DFT results

Li2BaCaP2 (space group P-3m1, #164), Sr_Ba center, 1 in every 4 substituted by DFT-LDA (remark: doubtful: it includes the strain energy of another functional's geometry) → substitution energy E_sub -0.09 eV
manganese distannide (MnSn2) (space group I4/mcm, #140), Lu_Sn center, 1 in every 16 substituted by GGA-PBEsol → DOS within ~0.4 eV of EF 0.655 states/eV per atom, spin polarisation of the electronic states near the Fermi level -29.45 %, total spin moment per cell 16.18 μ_B, highest spin magnetic moment among all atomic sites 2.453 μ_B
Ba2UMnO6 (space group Fm-3m, #225) by SOGGA → theoretical max. energy gap near EF 1.186 eV, theoretical gap between the highest occupied and lowest unoccupied levels 0.000 eV
ZrGeSSe3 (space group Cmc21), sheet, 1 layer by HSE03 → theoretical Eg (direct) 1.611 eV
Mg3Zr4 (101) (space group I4/mmm, #139), 9.1 Å thick film by HSE → DOS within ~0.2 eV of EF 0.765 states/eV per atom
Pd5Au (100) (space group C2/m, #12), 6.8 Å thick film by GGA-PBEsol → DOS within ~0.2 eV of EF 2.081 states/eV per atom
Pd2SnSe3 (space group P-3m1, #164) by HISS → theoretical bandgap energy 0.00 eV
PbSnSSe (space group Cm, #8) by r²SCAN → average electron effective mass 0.15 m₀
W2MoVSe8 (space group Pmm2, #25), Nb_W center (site 2 of 2), 1 in every 4 substituted by HSE → DOS within ~0.4 eV of EF 0.277 states/eV per atom
KVSe2 (11-20) (space group P63/mmc, #194), 5.2 Å thick film by r²SCAN (remark: doubtful: the cells may differ in a second way, such as a distortion that only some of them made, so their differences needn't come from the stated change) → ionization potential 3.91 eV
Ca3EuGe2As4 (space group Cm, #8) by GGA-PBEsol → E_f -0.84 eV/atom
Co2Ni2GeSi3 (space group Fmm2), (110) surface, 4.4 Å film by HSE (remark: doubtful) → spin polarisation of the electronic states near the Fermi level 5.69 %
manganese bromide (MnBr2) (space group P63mc, #186), atomically thin sheet, thickness of 3 layers by EV93 → net magnetic moment μ 1.67 μB per atom
TaRh (space group P4/nmm, #129) by r²SCAN → volume per atom 16.0 A^3/atom
indium monotelluride (InTe), atomically thin sheet by SCAN → ionization potential 5.57 eV
Sr5Ge2Si (space group I4/mcm, #140), neutral N_i center, 32-atom host supercell, chemical potentials taken from the elemental phases by HSE (remark: doubtful: it includes the strain energy of another functional's geometry) → defect formation enthalpy ΔHf -0.50 eV
LiPdH (space group P4/mmm, #123), neutral v_H center, 48-atom host supercell, chemical potentials taken from the elemental phases by SevenNet-0 (machine-learned potential) → defect formation enthalpy ΔHf 0.03 eV
Au3Ag2CuIn2 (space group Cm, #8) by r²SCAN (remark: without LO-TO splitting) → top zone-centre optical mode 179 cm^-1
ScHfRhZn (space group F-43m, #216), Ni_Rh center, 1 in every 8 substituted by r²SCAN → substitution energy E_sub 1.08 eV
ScNaV2O7 (space group C2, #5) by r²SCAN → E_f -2.89 eV/atom
Sr2LaTe3 (space group P-3m1), (11-20) surface, 9.2 Å film by PET-MAD-S 1.6 (machine-learned potential) → surface energy σ 0.67 J/m²
Au2GaSn2 (space group Cmc21, #36) by DFT-LDA → DOS within ~0.2 eV of EF 0.251 states/eV per atom
Ti3Mo2Ni (space group P4/mmm, #123), neutral v_Mo center, 24-atom host supercell, chemical potentials taken from the elemental phases by r2SCAN+rVV10 → defect formation enthalpy ΔHf 2.02 eV
In2CrMnO6 (space group P1, #1), neutral v_O center (site 2 of 6), cell size N_atoms = 30 by MGGAC → total spin moment per cell 21.02 μ_B, highest spin magnetic moment among all atomic sites 4.304 μ_B
Ca2AlO4 (space group I4/mmm), neutral O vacancy (next to 2 Al), 35-atom cell by r²SCAN → DOS within ~0.4 eV of EF 0.576 states/eV per atom
UIr3 (space group Pm-3m), (111) surface, 9.2 Å film by HSEsol → work function φ 4.31 eV
Co2PtSi2, (100) slab, ~13 Å thick, indexed on the ordered crystal's axes, outermost Co replaced by Ni by r²SCAN → work function φ 5.05 eV
CaNi4Sn6 (001) (space group I-42m, #121), 9.4 Å thick film by SOGGA → work function φ 4.41 eV
rhombohedral lithium niobate (space group R3c, #161), Ni_Li center, 1 in every 8 substituted by GGA-PBEsol → theoretical max. energy gap near EF 1.105 eV, theoretical gap between the highest occupied and lowest unoccupied levels 0.000 eV; vs experiment: undoped LiNbO3 (R3c): optical gap 3.8 eV (single crystal, approximate, absorption edge at 330 nm)
HfZr2Se3S3 (space group Cm, #8) by r2SCAN+D3(BJ) → average distance from S to its 3 nearest neighbors 2.558 Å
rhombohedral bismuth telluride (space group R-3m, #166), Ge_Bi center, 1 in every 14 substituted by DFT-LDA → theoretical max. energy gap near EF 0.319 eV, theoretical gap between the highest occupied and lowest unoccupied levels 0.000 eV; vs experiment: undoped Bi2Te3 (tetradymite-type, R-3m): band gap 0.13 eV (300 K)
L12 ZrAl3 (space group Pm-3m), (111) surface, 4.7 Å film by r²SCAN → surface energy σ 1.42 J/m²